YTiCo$_4$ (#216); r2SCAN meta-GGA; bulk modulus B$_0$: 137 GPa
TiMnIrZn (#216); r2SCAN meta-GGA; unscreened Drude plasma energy: 3.84 eV; lowest plasmon energy ħω_pl: 15.05 eV; α$_s$ (opaque sample): 48 %; light transmittance τ$_v$ of a 10 nm layer: 27 %; mean imaginary part of the interband dielectric function from 800 to 2500 nm: 25